| formula | system | functional | remark | result |
|---|---|---|---|---|
| amorphous In-Ga-Zn-O (In:Ga:Zn = 5:1:3) | Zn atom (bonded to 4 O; 3.88 Å from the defect) at interstitial H (charge +1; as a hydroxyl; nearest metals Zn at 2.2 Å, Ga at 2.5 Å, In at 2.7 Å, In at 2.7 Å and In at 2.7 Å) | LAK on r²SCAN geometries | such values missed their lab check; a learned potential made the glass; the structure isn't a minimum in HSE06 | nuclear quadrupole coupling constant C_Q of ⁶⁷Zn 18.6 MHz |
| amorphous In-Ga-Zn-O (In:Ga:Zn = 1:3:6) | Zn atom (bonded to 4 O; 3.41 Å from the defect) at an O vacancy holding one H (charge -1; as H on metal; the missing O was bonded to 1 Ga and 2 Zn; nearest metals Ga at 1.5 Å, Zn at 1.7 Å, Zn at 1.8 Å, Zn at 2.7 Å and Ga at 3.3 Å) | r2SCAN | such values missed their lab check; a learned potential made the glass; metals trap two of the electrons, and in HSE06 such forms are almost never as stable as charge +1 | nuclear quadrupole coupling constant C_Q of ⁶⁷Zn -22.7 MHz; electric-field-gradient (EFG) asymmetry η 0.71 |
| amorphous Ga-Zn oxide (Ga:Zn = 1:2) | Zn atom (bonded to 4 O; 3.14 Å from the defect) at an O vacancy holding one H (charge +1; as H on metal; the missing O was bonded to 1 Ga and 3 Zn; nearest metals Ga at 1.8 Å, Zn at 1.9 Å, Zn at 2.4 Å, Zn at 3.0 Å and Zn at 3.2 Å) | LAK on r²SCAN geometries | such values missed their lab check; a learned potential made the glass | nuclear quadrupole coupling constant C_Q of ⁶⁷Zn -24.6 MHz |
| amorphous gallium-zinc oxide (1:5 Ga:Zn) | Zn atom (bonded to 5 O; 3.57 Å from the defect) at an O vacancy holding one H (charge +1; as H on metal; the missing O was bonded to 4 Zn; nearest metals Zn at 1.7 Å, Zn at 2.1 Å, Zn at 2.7 Å, Zn at 2.7 Å and Ga at 3.2 Å) | HSE06 on r²SCAN geometries | such values missed their lab check; a learned potential made the glass | nuclear quadrupole coupling constant C_Q of ⁶⁷Zn -19.1 MHz |
| amorphous indium-zinc oxide (5:1 In:Zn) | Zn atom (bonded to 4 O at 1.91 to 2.03 Å), quenched sample no. 1, free of defects | LAK on r²SCAN geometries | such values missed their lab check; a learned potential made the glass | nuclear quadrupole coupling constant C_Q of ⁶⁷Zn 19.7 MHz |
| amorphous In-Ga-Zn-O (In:Ga:Zn = 2:1:2) | Zn atom (bonded to 4 O; 3.23 Å from the defect) at an O vacancy holding one H (charge +1; as H on metal; the missing O was bonded to 1 In and 2 Ga; nearest metals Ga at 2.1 Å, Ga at 2.4 Å, In at 2.7 Å, Zn at 3.2 Å and Zn at 3.2 Å) | r2SCAN | such values missed their lab check; a learned potential made the glass | nuclear quadrupole coupling constant C_Q of ⁶⁷Zn -21.2 MHz; electric-field-gradient (EFG) asymmetry η 0.29 |
| amorphous indium-zinc oxide (1:1 In:Zn) | Zn atom (bonded to 4 O; 3.23 Å from the defect) at interstitial H (charge +1; as a hydroxyl; nearest metals In at 2.5 Å, In at 2.6 Å, In at 2.9 Å, In at 3.2 Å and Zn at 3.2 Å) | LAK on r²SCAN geometries | such values missed their lab check; a learned potential made the glass; includes a lasting rearrangement of the glass | nuclear quadrupole coupling constant C_Q of ⁶⁷Zn -14.9 MHz |
| amorphous form of InGaZnO₄ | Zn atom (bonded to 4 O; 3.95 Å from the defect) at interstitial H (charge -1; as a hydroxyl; nearest metals Zn at 2.2 Å, Zn at 2.4 Å, In at 2.8 Å, Ga at 2.9 Å and Zn at 3.1 Å) | LAK on r²SCAN geometries | such values missed their lab check; a learned potential made the glass; metals trap two of the electrons, and in HSE06 such forms are almost never as stable as charge +1; includes a lasting rearrangement of the glass | nuclear quadrupole coupling constant C_Q of ⁶⁷Zn 31.6 MHz |